a-InGaZnO₄ obtained at a quenching rate of 3 K ps⁻¹, O atom (of those within 4 Å) whose 1s level changes most at an O vacancy (charge 0) by LAK with a full core hole on r2SCAN geometries (remark: such values missed their lab check; a learned potential made the glass; some sites may ionize in a larger cell; some sites include a lasting rearrangement of the glass) -> shift of the onset of the O K-edge absorption (relative to the same atom without the defect, mean over the 5 sites where it's bonded to 1 In and 2 Ga) -0.31 eV, shift of the onset of the O K-edge absorption (relative to the same atom without the defect, mean over the 6 sites where it's bonded to 1 In, 1 Ga and 1 Zn) -0.44 eV, shift of the centroid of the O K-edge absorption (relative to the same atom without the defect, mean over 31 sites) -0.04 eV, shift of the centroid of the O K-edge absorption (relative to the same atom without the defect, lowest of 31 sites) -0.41 eV, shift of the centroid of the O K-edge absorption (relative to the same atom without the defect, highest of 31 sites) 0.37 eV
non-crystalline In–Ga–Zn oxide with [In]:[Ga]:[Zn] = 2:1:3, O atom (neighbours Ga at 1.79 Å (which has 4 O), In at 2.13 Å (5 O), In at 2.17 Å (4 O); 2.68 Å from the defect) at an O vacancy (charge 0; the missing O was bonded to 1 In, 2 Ga and 1 Zn; nearest metals Ga at 1.5 Å, In at 1.9 Å, Zn at 2.0 Å, Ga at 2.4 Å and In at 3.2 Å) by LAK with a full core hole on r2SCAN geometries (remark: such values missed their lab check; a learned potential made the glass) -> shift of the onset of the O K-edge absorption (relative to the same atom without the defect) -0.08 eV, shift of the centroid of the O K-edge absorption (relative to the same atom without the defect) -0.37 eV
amorphous In-Zn oxide (In:Zn = 5:1), O atom (neighbours Zn at 2.00 Å (which has 4 O), In at 2.03 Å (5 O), In at 2.23 Å (6 O), In at 2.39 Å (6 O); 2.11 Å from the defect) at an O vacancy (charge +2; the missing O was bonded to 4 In; nearest metals In at 1.8 Å, In at 2.4 Å, In at 2.9 Å, In at 3.0 Å and Zn at 3.2 Å) by LAK with a full core hole on r2SCAN geometries (remark: such values missed their lab check; a learned potential made the glass) -> shift of the onset of the O K-edge absorption (relative to the same atom without the defect) -0.38 eV, shift of the centroid of the O K-edge absorption (relative to the same atom without the defect) -0.33 eV
amorphous ternary oxide containing indium and zinc in a mole ratio of 2 to 1, O atom (of a hydroxyl; neighbours Zn at 2.00 Å (which has 4 O), In at 2.18 Å (6 O), In at 2.26 Å (6 O); H at 1.011 Å; 1.01 Å from the defect) at interstitial H (charge +1; as a hydroxyl; nearest metals Zn at 2.3 Å, In at 2.6 Å, In at 2.7 Å, In at 2.8 Å and In at 2.8 Å) by r2SCAN with a full core hole (remark: such values missed their lab check; a learned potential made the glass) -> shift of the onset of the O K-edge absorption (relative to the same atom without the defect) 1.82 eV, shift of the centroid of the O K-edge absorption (relative to the same atom without the defect) 1.60 eV
non-crystalline In–Ga–Zn oxide with [In]:[Ga]:[Zn] = 1:3:2, O atom (neighbours Ga at 1.91 Å (which has 4 O), Zn at 1.96 Å (4 O), Zn at 2.11 Å (4 O), In at 2.20 Å (5 O); 2.18 Å from the defect) at an O vacancy (charge +2; the missing O was bonded to 3 Ga and 1 Zn; nearest metals Ga at 2.1 Å, Ga at 2.3 Å, Ga at 2.3 Å, Zn at 2.4 Å and Ga at 3.0 Å) by r2SCAN with a full core hole (remark: such values missed their lab check; a learned potential made the glass) -> shift of the onset of the O K-edge absorption (relative to the same atom without the defect) 0.04 eV, shift of the centroid of the O K-edge absorption (relative to the same atom without the defect) -0.21 eV
amorphous In-Ga oxide (In:Ga = 1:5), O atom (neighbours Ga at 1.78 Å (which has 5 O), Ga at 1.78 Å (4 O); 3.88 Å from the defect) at an O vacancy (charge 0; the missing O was bonded to 2 In and 2 Ga; nearest metals Ga at 1.0 Å, Ga at 2.2 Å, In at 2.2 Å, In at 2.8 Å and Ga at 3.2 Å) by r2SCAN with half a core hole (remark: such values missed their lab check; a learned potential made the glass) -> shift of the onset of the O K-edge absorption (relative to the same atom without the defect) -1.06 eV, shift of the centroid of the O K-edge absorption (relative to the same atom without the defect) -0.33 eV
amorphous ternary oxide containing indium and gallium in a mole ratio of 1 to 2, O atom (neighbours Ga at 1.82 Å (which has 4 O), Ga at 1.94 Å (5 O), Ga at 1.96 Å (5 O); 2.17 Å from the defect) at an O vacancy (charge +2; the missing O was bonded to 2 In and 1 Ga; nearest metals Ga at 2.1 Å, In at 2.2 Å, In at 2.4 Å, Ga at 2.9 Å and Ga at 3.4 Å) by r2SCAN with half a core hole (remark: such values missed their lab check; a learned potential made the glass) -> shift of the onset of the O K-edge absorption (relative to the same atom without the defect) 0.33 eV, shift of the centroid of the O K-edge absorption (relative to the same atom without the defect) -0.02 eV
amorphous ternary oxide containing gallium and zinc in a mole ratio of 1 to 1, O atom (of a hydroxyl; neighbours Ga at 1.85 Å (which has 4 O), Ga at 1.88 Å (4 O); H at 1.028 Å; 1.03 Å from the defect) at interstitial H (charge +1; as a hydroxyl; nearest metals Ga at 2.4 Å, Ga at 2.5 Å, Ga at 2.5 Å, Zn at 2.6 Å and Zn at 2.7 Å) by r2SCAN with half a core hole (remark: such values missed their lab check; a learned potential made the glass) -> shift of the onset of the O K-edge absorption (relative to the same atom without the defect) 2.48 eV, shift of the centroid of the O K-edge absorption (relative to the same atom without the defect) 1.87 eV
non-crystalline In–Ga–Zn oxide with [In]:[Ga]:[Zn] = 4:1:1, O atom (neighbours In at 2.10 Å (which has 6 O), In at 2.13 Å (6 O), In at 2.18 Å (5 O), In at 2.39 Å (4 O); 3.07 Å from the defect) at an O vacancy (charge 0; the missing O was bonded to 4 In; nearest metals In at 1.9 Å, In at 2.2 Å, In at 2.3 Å, In at 2.7 Å and In at 3.9 Å) by LAK with a full core hole on r2SCAN geometries (remark: such values missed their lab check; a learned potential made the glass) -> shift of the onset of the O K-edge absorption (relative to the same atom without the defect) -0.88 eV, shift of the centroid of the O K-edge absorption (relative to the same atom without the defect) -0.06 eV
amorphous In-Ga-Zn oxide (In:Ga:Zn = 3:2:1), hydroxyl's O at interstitial H (charge +1) by r2SCAN with a full core hole (remark: such values missed their lab check; a learned potential made the glass; some sites include a lasting rearrangement of the glass) -> shift of the onset of the O K-edge absorption (relative to the same atom without the defect, mean over 32 sites) 1.76 eV, shift of the onset of the O K-edge absorption (relative to the same atom without the defect, lowest of 32 sites) 0.71 eV, shift of the onset of the O K-edge absorption (relative to the same atom without the defect, highest of 32 sites) 2.34 eV, scatter (1σ) of the shift of the onset of the O K-edge absorption (over 32 sites) 0.40 eV, shift of the onset of the O K-edge absorption (relative to the same atom without the defect, mean over the 3 sites where it's bonded to 1 Ga and 1 Zn) 1.67 eV, shift of the onset of the O K-edge absorption (relative to the same atom without the defect, mean over the 4 sites where it's bonded to 2 In) 1.22 eV